Relaxed structures from a DFT study of Zr at the coincidence interface of Cu(001) with TiN(001)

They can include metastable forms and reference structures, such as a clean host or a free molecule. Learned potentials proposed many of the starting structures, and made any amorphous part.

A periodic cell (Cu104N36Ti36Zr), relaxed in r2SCAN with the first 31 atoms held:
177
Lattice="-7.5849 5.0566 0 -5.0566 -7.5849 0 3.7924 -2.5283 23.6599" pbc="T T T"
Ti -2.956 -7.203 19.231
Ti -5.434 -5.484 19.231
N -3.381 -5.057 19.236
Ti -1.305 -4.626 19.229
Ti -8.009 -3.838 19.235
Ti -3.754 -2.96 19.229
N -1.678 -2.529 19.236
Ti 0.374 -2.102 19.231
N 2.525 -1.682 19.234
Ti -2.104 -0.383 19.231
N -0.001 -0.001 19.191
Ti -4.635 1.309 19.235
N -2.529 1.681 19.234
N -0.866 -6.723 19.313
N 0.861 -4.191 19.315
N -5.921 -3.395 19.315
Ti -6.322 -1.265 19.269
N -4.193 -0.863 19.313
Cu -1.182 -6.408 21.412
Cu 1.172 -3.877 21.412
Cu -6.232 -3.709 21.412
Cu -3.877 -1.178 21.412
Cu -6.346 -6.317 21.674
Cu -3.788 -6.297 21.678
Cu -1.272 -1.289 21.678
Cu 1.286 -1.269 21.674
Cu -1.25 -8.886 21.751
Cu -3.756 -3.778 21.751
Cu -1.303 -3.808 21.751
Cu -3.809 1.3 21.751
Cu -6.322 -1.265 21.855
Cu -5.115 -6.334 1.521
Cu -10.163 -3.806 1.518
Cu -7.636 -3.795 1.52
Cu -5.095 -3.81 1.545
Cu -2.576 -3.799 1.54
Cu -10.149 -1.264 1.545
Cu -7.628 -1.282 1.535
Cu -5.104 -1.259 1.536
Cu -2.588 -1.282 1.54
Cu -7.639 1.268 1.545
Cu -5.098 1.251 1.519
Cu -2.573 1.258 1.516
Cu -7.622 3.79 1.527
Cu -6.399 -5.079 3.291
Cu -3.865 -5.081 3.32
Cu -11.45 -2.535 3.303
Cu -8.928 -2.55 3.307
Cu -6.386 -2.541 3.31
Cu -3.863 -2.535 3.329
Cu -1.333 -2.524 3.319
Cu -8.915 -0.01 3.319
Cu -6.384 -0.003 3.313
Cu -3.847 -0.003 3.316
Cu -1.339 -0.017 3.309
Cu -6.379 2.523 3.302
Cu -3.863 2.511 3.295
Cu -5.177 -6.352 5.092
Cu -10.208 -3.816 5.088
Cu -7.69 -3.839 5.063
Cu -5.174 -3.841 5.064
Cu -2.61 -3.811 5.079
Cu -10.222 -1.299 5.101
Cu -7.679 -1.285 5.06
Cu -5.143 -1.26 5.088
Cu -2.602 -1.256 5.122
Cu -0.074 -1.27 5.093
Cu -7.653 1.278 5.071
Cu -5.124 1.274 5.087
Cu -2.608 1.269 5.111
Cu -3.97 -5.117 6.842
Cu -8.947 -2.584 6.838
Cu -6.468 -2.589 6.793
Cu -3.934 -2.596 6.785
Cu -1.302 -2.52 6.847
Cu -8.934 -0.02 6.807
Cu -6.45 0.026 6.821
Cu -3.93 -7.663 6.885
Cu -3.892 0.046 6.861
Cu -6.367 2.521 6.929
Cu -3.9 2.55 6.945
Cu -6.46 -5.057 6.96
Cu -1.367 0.046 6.952
Cu -2.647 -3.858 8.43
Cu -5.274 -1.373 8.413
Cu -2.641 -6.458 8.464
Cu -2.7 -1.295 8.475
Cu -7.721 -1.158 8.636
Cu -7.671 -3.642 8.686
Cu -0.079 -1.289 8.729
Cu -5.171 1.164 8.659
Cu -7.7 1.297 8.701
Cu -5.223 -6.311 8.75
Cu -5.121 -3.835 8.824
Cu -2.764 1.501 8.954
Cu -10.125 -4.02 9.125
Cu -1.704 -2.662 10.194
Cu -3.383 -5.178 10.253
Cu -4.173 -0.672 10.274
Cu -6.358 -2.38 10.431
Cu -9.016 -2.116 10.394
Cu -6.441 0.082 10.383
Cu -3.94 -7.514 10.456
Zr -1.695 -0.164 10.774
Cu 0.626 -2.353 10.936
Cu -5.648 -5.195 10.994
Cu -1.128 -4.805 11.025
Cu -7.955 -4.193 11.009
Cu -3.973 -2.966 11.011
Cu -4.534 1.564 11.029
Ti -4.253 -0.845 12.947
N -2.028 -0.391 12.904
Ti -4.91 -7.571 13.036
N -2.909 -7.17 13.004
N -5.438 -5.45 13.003
Ti -3.343 -5.067 12.97
N -1.223 -4.636 12.995
Ti -10.083 -4.171 13.003
N -7.973 -3.802 13.008
Ti -5.875 -3.332 13.032
N -3.766 -2.944 13.003
Ti -1.644 -2.567 12.956
N 0.483 -2.128 12.983
Ti -8.363 -1.703 13.005
N -6.288 -1.267 13.029
Ti -6.684 0.822 13.01
N -4.598 1.276 13.023
Ti -7.572 -5.861 13.067
N -3.34 -5.051 15.029
N -10.087 -4.214 15.041
N -1.659 -2.524 15.021
N -4.181 -0.841 15.043
Ti -2.075 -0.431 14.998
N -5.03 -7.586 15.051
Ti -2.913 -7.152 15.103
N -7.559 -5.897 15.064
Ti -5.447 -5.473 15.081
Ti -1.243 -4.636 15.076
Ti -7.986 -3.782 15.101
N -5.874 -3.364 15.072
Ti -3.76 -2.933 15.075
Ti 0.44 -2.115 15.073
N -8.399 -1.68 15.061
Ti -6.291 -1.257 15.123
N -6.718 0.84 15.062
Ti -4.612 1.253 15.087
Ti -2.525 -9.267 17.165
Ti -5.047 -7.588 17.155
N -2.936 -7.163 17.201
Ti -0.825 -6.737 17.19
Ti -7.572 -5.906 17.157
N -5.462 -5.472 17.191
Ti -3.357 -5.06 17.166
N -1.252 -4.632 17.194
Ti 0.856 -4.218 17.191
N -7.993 -3.791 17.207
Ti -5.884 -3.362 17.19
N -3.781 -2.947 17.191
Ti -1.68 -2.518 17.157
N 0.427 -2.11 17.186
N -6.307 -1.262 17.237
Ti -4.205 -0.844 17.192
N -2.098 -0.419 17.181
N -4.627 1.264 17.201
Cu -2.536 -7.564 23.384
Cu -0.02 -7.612 23.423
Cu -2.529 -5.09 23.429
Cu -0.052 -5.069 23.421
Cu -7.573 -5.039 23.424
Cu -5.103 -5.044 23.383
Cu 2.468 -2.559 23.418
Cu -5.056 -2.532 23.425
Cu -2.577 -2.499 23.424
Cu -0.001 -2.548 23.386
Cu -5.084 0.023 23.422
Cu -2.569 -0.03 23.384
Cu -0.024 -0.004 23.409

A periodic cell (Cu104N36Ti36Zr), relaxed in r2SCAN with the first 31 atoms held:
177
Lattice="-7.5849 5.0566 0 -5.0566 -7.5849 0 3.7924 -2.5283 23.6599" pbc="T T T"
Ti -2.956 -7.203 19.231
Ti -5.434 -5.484 19.231
N -3.381 -5.057 19.236
Ti -1.305 -4.626 19.229
Ti -8.009 -3.838 19.235
Ti -3.754 -2.96 19.229
N -1.678 -2.529 19.236
Ti 0.374 -2.102 19.231
N 2.525 -1.682 19.234
Ti -2.104 -0.383 19.231
N -0.001 -0.001 19.191
Ti -4.635 1.309 19.235
N -2.529 1.681 19.234
N -0.866 -6.723 19.313
N 0.861 -4.191 19.315
N -5.921 -3.395 19.315
Ti -6.322 -1.265 19.269
N -4.193 -0.863 19.313
Cu -1.182 -6.408 21.412
Cu 1.172 -3.877 21.412
Cu -6.232 -3.709 21.412
Cu -3.877 -1.178 21.412
Cu -6.346 -6.317 21.674
Cu -3.788 -6.297 21.678
Cu -1.272 -1.289 21.678
Cu 1.286 -1.269 21.674
Cu -1.25 -8.886 21.751
Cu -3.756 -3.778 21.751
Cu -1.303 -3.808 21.751
Cu -3.809 1.3 21.751
Cu -6.322 -1.265 21.855
Cu -5.132 -6.37 1.537
Cu -10.181 -3.845 1.525
Cu -7.651 -3.829 1.52
Cu -2.594 -3.838 1.538
Cu -10.163 -1.305 1.542
Cu -7.642 -1.319 1.534
Cu -5.126 -1.295 1.531
Cu -2.608 -1.318 1.543
Cu -7.656 1.225 1.538
Cu -5.116 1.21 1.526
Cu -2.589 1.223 1.528
Cu -7.64 3.751 1.539
Cu -5.114 -3.843 1.551
Cu -6.423 -5.106 3.31
Cu -3.878 -5.13 3.312
Cu -11.465 -2.596 3.319
Cu -8.941 -2.599 3.308
Cu -6.413 -2.583 3.33
Cu -3.899 -2.582 3.325
Cu -1.362 -2.597 3.314
Cu -8.927 -0.072 3.318
Cu -6.416 -0.072 3.329
Cu -3.892 -0.066 3.325
Cu -1.371 -0.073 3.314
Cu -6.412 2.445 3.302
Cu -3.885 2.458 3.293
Cu -5.194 -6.393 5.057
Cu -10.221 -3.91 5.071
Cu -7.732 -3.878 5.08
Cu -5.169 -3.869 5.085
Cu -2.637 -3.886 5.072
Cu -10.216 -1.357 5.091
Cu -7.727 -1.362 5.135
Cu -2.658 -1.355 5.105
Cu -0.125 -1.378 5.072
Cu -5.199 -1.333 5.144
Cu -7.699 1.168 5.095
Cu -5.166 1.187 5.101
Cu -2.666 1.192 5.084
Cu -3.972 -7.7 6.745
Cu -6.476 -5.146 6.814
Cu -1.444 -0.09 6.843
Cu -3.929 -5.157 6.857
Cu -9.062 -2.723 6.939
Cu -6.539 -2.678 6.883
Cu -3.905 -2.654 6.852
Cu -1.36 -2.679 6.869
Cu -9.023 -0.136 6.933
Cu -6.54 -0.057 6.91
Cu -3.947 -0.045 6.895
Cu -6.374 2.427 6.886
Cu -3.897 2.422 6.987
Cu -5.304 -1.39 8.455
Cu -2.671 -1.399 8.54
Cu -0.027 -1.349 8.491
Cu -2.994 -6.635 8.597
Cu -5.416 -6.357 8.562
Cu -5.073 -3.891 8.661
Cu -5.231 1.192 8.739
Cu -7.54 -4.111 8.76
Cu -2.579 -3.948 8.766
Cu -7.694 1.231 8.777
Cu -2.785 1.045 8.936
Zr -8.059 -1.516 9.13
Cu -10.017 -3.922 9.255
Cu -3.862 -5.276 10.321
Cu -1.372 -2.309 10.263
Cu -4.144 -0.713 10.301
Cu -4.67 -7.662 10.376
Cu -5.977 -2.612 10.442
Cu -6.397 0.009 10.515
Cu -6.27 -5.287 10.623
Cu -6.634 2.559 10.77
Cu -1.311 -4.674 11.003
Cu -3.584 -2.983 11.006
Cu -1.988 -0.082 11.033
Cu -4.286 1.61 10.995
Cu -2.433 -7.099 11.05
Cu -8.118 -3.674 11.082
N 0.49 -2.091 12.946
Ti -5.007 -7.521 12.965
N -2.901 -7.138 13.003
Ti -7.52 -5.844 13.048
N -5.437 -5.433 12.999
Ti -3.345 -5.035 12.99
N -1.209 -4.587 13.009
Ti -10.094 -4.179 13.007
N -7.953 -3.758 13.044
Ti -5.844 -3.362 12.997
N -3.741 -2.917 12.994
Ti -1.605 -2.486 12.983
Ti -8.271 -1.621 12.982
N -6.259 -1.225 13.039
Ti -4.223 -0.808 12.972
N -2.046 -0.379 13.007
Ti -6.688 0.874 13.016
N -4.559 1.311 13.007
N -5.019 -7.56 15.021
N -3.332 -5.031 15.031
N -10.08 -4.189 15.038
N -1.647 -2.502 15.027
N -4.177 -0.818 15.049
Ti -2.899 -7.136 15.063
N -7.547 -5.871 15.058
Ti -5.433 -5.456 15.098
Ti -1.231 -4.617 15.078
Ti -7.975 -3.748 15.088
N -5.858 -3.346 15.061
Ti -3.75 -2.913 15.073
Ti 0.452 -2.073 15.079
N -8.384 -1.655 15.056
Ti -6.274 -1.241 15.121
Ti -2.078 -0.401 15.073
N -6.703 0.871 15.062
Ti -4.596 1.284 15.084
Ti -2.525 -9.259 17.162
Ti -5.039 -7.575 17.16
N -2.929 -7.153 17.186
Ti -0.816 -6.727 17.198
Ti -7.562 -5.89 17.162
N -5.459 -5.466 17.2
Ti -3.356 -5.052 17.161
N -1.248 -4.624 17.194
Ti 0.859 -4.206 17.188
N -7.989 -3.778 17.203
Ti -5.88 -3.355 17.193
N -3.775 -2.938 17.193
Ti -1.668 -2.511 17.159
N 0.432 -2.097 17.189
N -6.305 -1.253 17.238
Ti -4.21 -0.834 17.193
N -2.094 -0.41 17.187
N -4.622 1.275 17.201
Cu -2.544 -7.585 23.391
Cu -0.029 -7.631 23.422
Cu -7.59 -5.06 23.435
Cu -5.112 -5.063 23.383
Cu -2.538 -5.108 23.427
Cu -0.065 -5.089 23.419
Cu -5.07 -2.556 23.423
Cu -0.006 -2.564 23.389
Cu 2.46 -2.577 23.42
Cu -2.584 -2.515 23.424
Cu -5.09 0.007 23.426
Cu -2.577 -0.048 23.384
Cu -0.033 -0.023 23.413

A periodic cell (Cu104N36Ti36Zr), relaxed in r2SCAN with the first 31 atoms held:
177
Lattice="-7.5849 5.0566 0 -5.0566 -7.5849 0 3.7924 -2.5283 23.6599" pbc="T T T"
Ti -2.956 -7.203 19.231
Ti -5.434 -5.484 19.231
N -3.381 -5.057 19.236
Ti -1.305 -4.626 19.229
Ti -8.009 -3.838 19.235
Ti -3.754 -2.96 19.229
N -1.678 -2.529 19.236
Ti 0.374 -2.102 19.231
N 2.525 -1.682 19.234
Ti -2.104 -0.383 19.231
N -0.001 -0.001 19.191
Ti -4.635 1.309 19.235
N -2.529 1.681 19.234
N -0.866 -6.723 19.313
N 0.861 -4.191 19.315
N -5.921 -3.395 19.315
Ti -6.322 -1.265 19.269
N -4.193 -0.863 19.313
Cu -1.182 -6.408 21.412
Cu 1.172 -3.877 21.412
Cu -6.232 -3.709 21.412
Cu -3.877 -1.178 21.412
Cu -6.346 -6.317 21.674
Cu -3.788 -6.297 21.678
Cu -1.272 -1.289 21.678
Cu 1.286 -1.269 21.674
Cu -1.25 -8.886 21.751
Cu -3.756 -3.778 21.751
Cu -1.303 -3.808 21.751
Cu -3.809 1.3 21.751
Cu -6.322 -1.265 21.855
Cu -5.041 -6.328 1.524
Cu -10.089 -3.803 1.514
Cu -7.563 -3.793 1.519
Cu -5.026 -3.806 1.539
Cu -2.504 -3.791 1.534
Cu -10.073 -1.256 1.538
Cu -7.556 -1.28 1.526
Cu -5.03 -1.253 1.526
Cu -2.514 -1.272 1.54
Cu -7.562 1.275 1.539
Cu -5.023 1.261 1.517
Cu -2.502 1.27 1.514
Cu -7.547 3.798 1.524
Cu -8.807 -5.059 3.308
Cu -6.292 -5.061 3.304
Cu -3.756 -5.062 3.309
Cu -11.326 -2.527 3.295
Cu -8.812 -2.546 3.3
Cu -6.277 -2.535 3.299
Cu -3.761 -2.527 3.317
Cu -1.223 -2.52 3.309
Cu -8.803 0 3.308
Cu -6.279 0 3.298
Cu -3.746 0.011 3.307
Cu -1.231 0.002 3.297
Cu -6.27 2.528 3.302
Cu -5.004 -6.335 5.065
Cu -10.055 -3.799 5.09
Cu -7.53 -3.797 5.094
Cu -5.027 -3.809 5.082
Cu -2.484 -3.792 5.073
Cu -10.054 -1.271 5.075
Cu -7.529 -1.283 5.056
Cu -5.01 -1.258 5.069
Cu -2.466 -1.247 5.083
Cu 0.066 -1.245 5.061
Cu -7.522 1.272 5.063
Cu -5.001 1.264 5.087
Cu -2.47 1.267 5.103
Cu -3.754 -5.106 6.83
Cu -8.77 -2.505 6.845
Cu -3.773 -2.521 6.804
Cu -1.181 -2.499 6.813
Cu -8.753 0.019 6.824
Cu -6.264 -0.014 6.839
Cu -3.688 -7.612 6.887
Cu -8.813 -5.074 6.896
Cu -6.262 -5.092 6.887
Cu -6.24 -2.533 6.891
Cu -3.734 0.014 6.874
Cu -1.132 0.038 6.89
Cu -6.263 2.526 6.868
Cu -7.6 -3.79 8.516
Cu -2.573 -3.721 8.463
Cu -2.425 -1.184 8.493
Cu -2.312 -6.242 8.576
Cu -5.014 -4.009 8.698
Cu 0.15 -1.374 8.682
Cu -7.325 -1.152 8.721
Cu -7.728 1.256 8.738
Cu -4.797 -6.448 8.771
Cu -4.87 -1.542 8.814
Cu -10.057 -3.661 8.859
Zr -5.084 1.207 8.946
Cu -2.264 1.326 8.906
Cu -3.335 -4.997 10.286
Cu -6.371 -3.005 10.348
Cu -1.638 -2.522 10.282
Cu -8.66 -2.218 10.348
Cu -0.947 -0.193 10.443
Cu -3.391 -0.406 10.516
Cu -8.247 -4.635 10.676
Cu -3.494 -7.376 10.804
Cu -5.66 -5.358 10.943
Cu -0.939 -4.81 10.889
Cu 0.734 -2.301 10.934
Cu -6.097 -0.727 10.941
Cu -4.017 -2.791 10.966
Cu -4.803 1.336 11.356
N -2.991 -7.18 12.922
N -1.271 -4.646 12.94
Ti -1.717 -2.489 12.933
N -5.521 -5.477 12.97
Ti -3.377 -5.073 12.952
Ti -10.101 -4.162 13.019
N -8.043 -3.803 12.996
Ti -5.965 -3.364 12.983
N -3.827 -2.941 12.975
N 0.401 -2.116 12.987
Ti -8.413 -1.705 12.969
N -6.336 -1.251 13.004
N -2.141 -0.414 12.999
Ti -0.054 -0.021 12.989
Ti -2.544 1.644 13.019
Ti -4.244 -0.847 13.057
Ti -6.801 0.85 13.062
N -4.651 1.26 13.211
N -3.388 -5.061 15.005
N -5.918 -3.373 15.048
N -1.709 -2.532 15.015
N -8.446 -1.685 15.042
N -0.017 0 15.024
Ti -2.964 -7.151 15.065
Ti -5.485 -5.469 15.064
Ti -1.299 -4.637 15.071
Ti -8.02 -3.794 15.09
Ti -3.806 -2.968 15.07
Ti 0.396 -2.108 15.074
Ti -6.345 -1.27 15.107
N -4.234 -0.856 15.089
Ti -2.128 -0.431 15.099
N -6.772 0.841 15.088
Ti -4.657 1.275 15.134
N -2.535 1.687 15.056
N -5.077 3.384 15.053
Ti -3.372 -5.064 17.149
Ti -2.538 -9.253 17.169
N -2.957 -7.163 17.183
Ti -0.845 -6.742 17.184
Ti -7.579 -5.901 17.171
N -5.479 -5.476 17.183
N -1.275 -4.637 17.189
Ti 0.817 -4.222 17.196
N -8.012 -3.79 17.207
Ti -5.914 -3.366 17.189
N -3.805 -2.955 17.191
Ti -1.7 -2.521 17.163
N 0.408 -2.107 17.19
N -6.331 -1.266 17.233
Ti -4.224 -0.855 17.198
N -2.117 -0.422 17.202
Ti -0.011 -0.005 17.155
N -4.647 1.263 17.225
Cu -5.044 -7.585 23.407
Cu -2.5 -7.562 23.383
Cu 0.016 -7.613 23.421
Cu -2.492 -5.092 23.421
Cu -0.014 -5.06 23.421
Cu -7.537 -5.032 23.419
Cu -5.069 -5.044 23.384
Cu 2.505 -2.553 23.421
Cu -5.017 -2.522 23.42
Cu -2.538 -2.5 23.426
Cu 0.036 -2.544 23.381
Cu -5.047 0.023 23.42
Cu -2.534 -0.025 23.382

A slab (Cu104N36Ti36Zr), relaxed in r2SCAN with the first 31 atoms held:
177
Lattice="-7.5849 5.0566 0 -5.0566 -7.5849 0 0 0 35.75" pbc="T T F"
Ti -5.434 -5.484 12.796
N -3.381 -5.057 12.801
Ti -8.009 -3.838 12.8
Ti -3.754 -2.96 12.795
Ti -10.541 -2.147 12.797
Ti -6.322 -1.265 12.835
Ti -2.104 -0.383 12.797
N -0.001 -0.001 12.756
Ti -8.89 0.43 12.795
Ti -4.635 1.309 12.8
N -2.529 1.681 12.799
N -9.263 2.527 12.801
Ti -7.211 2.954 12.796
N -5.06 3.374 12.799
N -5.921 -3.395 12.881
N -8.451 -1.667 12.879
N -4.193 -0.863 12.879
N -6.724 0.865 12.881
Cu -6.232 -3.709 14.977
Cu -8.767 -1.352 14.977
Cu -3.877 -1.178 14.977
Cu -6.413 1.179 14.977
Cu -6.346 -6.317 15.24
Cu -1.272 -1.289 15.243
Cu -11.373 -1.241 15.243
Cu -6.299 3.787 15.24
Cu -8.835 -3.83 15.317
Cu -3.756 -3.778 15.316
Cu -8.888 1.248 15.316
Cu -3.809 1.3 15.317
Cu -6.322 -1.265 15.42
N -5.481 -5.48 6.498
N -8.008 -3.792 6.499
N -3.796 -2.951 6.499
N -10.537 -2.107 6.498
N -6.323 -1.265 6.51
N -2.108 -0.423 6.498
N -8.849 0.42 6.499
N -4.637 1.261 6.5
N -7.164 2.949 6.498
Ti -1.691 -2.53 6.649
Ti -10.955 0 6.649
Ti -0.002 -0.001 6.641
Ti -2.531 1.688 6.649
Ti -5.058 3.367 6.649
Ti -5.899 -3.368 6.661
Ti -8.425 -1.689 6.662
Ti -4.22 -0.842 6.661
Ti -6.746 0.838 6.661
N -5.9 -3.369 8.628
N -1.689 -2.529 8.605
N -8.426 -1.688 8.629
N -4.219 -0.843 8.629
N -10.956 -0.002 8.605
N -0.002 -0.001 8.594
N -6.745 0.838 8.628
N -2.53 1.686 8.606
N -5.059 3.368 8.606
Ti -5.478 -5.475 8.655
Ti -8.005 -3.792 8.66
Ti -3.796 -2.948 8.66
Ti -10.532 -2.11 8.656
Ti -6.323 -1.265 8.675
Ti -2.114 -0.421 8.656
Ti -8.85 0.417 8.66
Ti -4.64 1.262 8.66
Ti -7.167 2.944 8.655
Ti -5.904 -3.371 10.73
Ti -1.688 -2.526 10.706
Ti -8.428 -1.686 10.731
Ti -4.218 -0.844 10.732
Ti -10.957 -0.004 10.707
Ti -0.002 -0.001 10.709
Ti -6.742 0.841 10.73
Ti -2.529 1.685 10.708
Ti -5.06 3.369 10.707
N -5.477 -5.478 10.764
N -8.006 -3.791 10.775
N -3.797 -2.949 10.774
N -10.535 -2.111 10.765
N -6.323 -1.265 10.804
N -2.111 -0.42 10.765
N -8.849 0.419 10.773
N -4.639 1.261 10.776
N -7.169 2.948 10.764
Cu -7.555 -5.038 17.002
Cu -5.082 -5.044 16.962
Cu -7.583 -2.556 16.999
Cu -10.1 -2.508 16.963
Cu -5.033 -2.528 16.997
Cu -2.551 -2.5 17.002
Cu -10.094 -0.035 17
Cu -7.612 -0.006 17
Cu -5.061 0.022 17.001
Cu -2.545 -0.026 16.962
Cu -0.002 -0.003 16.988
Cu -7.564 2.511 16.962
Cu -5.09 2.503 17.001
Cu -6.325 -6.331 18.77
Cu -8.86 -3.801 18.779
Cu -6.312 -3.792 18.789
Cu -3.791 -3.809 18.777
Cu -11.386 -1.265 18.769
Cu -8.847 -1.279 18.787
Cu -6.321 -1.27 18.784
Cu -3.799 -1.259 18.791
Cu -1.261 -1.271 18.772
Cu -8.855 1.272 18.777
Cu -6.333 1.254 18.788
Cu -3.782 1.262 18.778
Cu -6.319 3.793 18.769
Cu -7.582 -5.06 20.573
Cu -5.06 -5.068 20.574
Cu -10.122 -2.532 20.57
Cu -7.591 -2.538 20.572
Cu -5.052 -2.538 20.577
Cu -2.532 -2.536 20.571
Cu -10.114 -0.012 20.57
Cu -7.596 -0.005 20.573
Cu -5.06 0.001 20.574
Cu -2.524 -0.008 20.573
Cu -7.582 2.528 20.569
Cu -5.059 2.522 20.568
Cu -7.582 5.051 20.567
Cu -6.327 -1.27 22.349
Cu -6.317 -6.335 22.358
Cu -8.858 -3.796 22.36
Cu -6.323 -3.796 22.36
Cu -3.788 -3.809 22.362
Cu -11.378 -1.277 22.369
Cu -8.857 -1.274 22.366
Cu -3.791 -1.271 22.355
Cu -1.258 -1.274 22.355
Cu -8.854 1.259 22.352
Cu -6.327 1.262 22.359
Cu -3.794 1.261 22.355
Cu -6.32 3.786 22.367
Cu -7.588 -5.065 24.129
Cu -5.055 -5.077 24.144
Cu -5.046 -2.537 24.133
Cu -2.517 -2.533 24.149
Cu -7.6 -0.001 24.14
Cu -5.06 -0.01 24.133
Cu -2.525 -0.014 24.138
Cu -10.118 -2.534 24.17
Cu -7.587 -2.527 24.151
Cu -10.109 -0.008 24.16
Cu -7.593 2.52 24.156
Cu -5.069 2.517 24.157
Cu -7.586 5.041 24.162
Cu -6.346 -6.322 25.94
Cu -8.856 -3.797 25.932
Cu -6.305 -3.807 25.906
Cu -3.78 -3.802 25.925
Cu -6.307 -1.269 25.906
Cu -3.779 -1.274 25.94
Cu -6.355 1.227 25.934
Cu -3.799 1.234 25.912
Cu -11.37 -1.289 25.976
Cu -8.863 -1.272 25.989
Cu -1.257 -1.248 25.968
Cu -8.859 1.27 25.975
Cu -6.316 3.791 25.988
Cu -7.653 -4.995 27.703
Cu -5.141 -5.031 27.667
Cu -4.949 -2.572 27.684
Cu -7.391 -2.521 27.672
Cu -2.468 -2.459 27.711
Cu -5.12 -0.111 27.691
Cu -7.642 -0.028 27.717
Cu -2.613 0.051 27.701
Cu -5.057 2.329 27.67
Cu -7.534 2.546 27.721
Cu -0.118 0.021 27.778
Cu -10.173 0.108 27.777
Zr -10.028 -2.622 28.094
Cu -11.616 -1.046 29.434
